DFT results

NH₂/NH-terminated β-Si₃N₄(101̄0) (4.5 and 4.5 nm⁻², respectively), recoil ejection of N from the surface, N atom 2.70 Å below the topmost atom, with 3 N-Si bonds to the surface, 17.59 eV recoil along the outward surface normal, 1.32 nm² cell, 0 K, single trajectory by r2SCAN molecular dynamics => restoring force on the nitrogen atom at t = 3.53 fs 6.32 eV/Å, restoring force on the nitrogen atom at t = 7.42 fs 9.61 eV/Å, restoring force on the nitrogen atom at t = 11.32 fs 10.65 eV/Å, restoring force on the nitrogen atom at t = 17.73 fs 3.82 eV/Å, restoring force on the nitrogen atom at t = 26.86 fs 1.22 eV/Å, restoring force on the nitrogen atom at t = 37.25 fs 0.39 eV/Å